With rev-vdW-DF2, we obtain for PZT 50/50 in Pmm2 (remark: doubtful) an electron band mass of 1.06 mₑ.
With PBEsol, we obtain for AlSc5N6 in R3 (remark: doubtful) a calculated band-gap energy of 0.6 eV.
Calculations on MnGeO4 in Cmmm with MACE-MPA-0 (machine-learned potential) (remark: not the ground state) yield a bulk modulus B of 182 GPa.
Calculations on CuC5N3H4S in P21 (-0.5% biaxial strain in the (001) plane) with PBE+D3(BJ) yield a cell parameter a of 3.718 Å, a unit-cell parameter b of 10.50 Å, a unit cell dimension c of 8.207 Å, a volumetric mass density of 2.111 g/cm3, an avg. NN distance r_NN of 1.234 Å and a smallest first-neighbour distance of copper of 1.884 Å.
With r²SCAN, we obtain for TiZr2HfSe8 in P-4m2 a hole conductivity effective mass (directional harmonic mean) of 0.253 mₑ.
With PBE+D3(BJ), we obtain for GaInSSe in P-6m2 (-1.5% biaxial strain in the (0001) plane) (remark: without LO-TO splitting) a top zone-centre optical mode of 327 cm-1.
With r²SCAN, we obtain for BiSbS3 in P21/m a calculated band-gap energy of 0.7 eV.
With r²SCAN, we obtain for MgGe3O4 in Amm2 an electron band mass of 0.41 mₑ.
With PBEsol, we obtain for Ag4RbCsI6 in Amm2 (-2.4% uniaxial strain along [010]) a cell parameter a of 5.837 Å, a unit-cell parameter b of 10.93 Å, a unit cell dimension c of 14.15 Å, a volumetric mass density of 5.191 g/cm3, an avg. NN distance r_NN of 2.967 Å and a smallest first-neighbour distance of iodine of 2.772 Å.
With PBE, we obtain for W3HfS4O4 in Cmmm (-1.5% biaxial strain in the (001) plane) a volume per atom of 15 Å³ per atom.
With MACE-MPA-0 (machine-learned potential), we obtain for ordered Hf0.5Ti0.5Si in P21/m (-2.4% uniaxial strain along [001]) a ΔE vs. the undeformed cell of 4.510 meV atom⁻¹ and a uniaxial stress σ (positive in tension) of -3.714 GPa.
Calculations on B2NP in Amm2 with r²SCAN (remark: doubtful) yield a hole conductivity effective mass (directional harmonic mean) of 0.450 mₑ.
Calculations on C54 titanium disilicide (+2.25% uniaxial strain along [010]) with PBEsol yield a DOS within ~0.2 eV of E_F of 0.370 states/eV per atom, a ΔE vs. the undeformed cell of 6.707 meV atom⁻¹ and a uniaxial stress σ (positive in tension) of 6.939 GPa.
With RPBE, we obtain for In4AgNi in I422 (+0.5% biaxial strain in the (001) plane) a DOS within ~0.2 eV of E_F of 0.495 states/eV per atom.
Calculations on lithium indium oxide in P4/nmm (+0.75% biaxial strain in the (001) plane) with PBE+D3(BJ) yield a ΔE vs. the undeformed cell of 0.469 meV atom⁻¹ and an average in-plane stress (tensile positive) of 1.200 GPa.
Calculations on a sheet of Ti2Se3S (+4.5% biaxial strain in its plane) with PBE yield an electron affinity (EA) of 5.6 eV.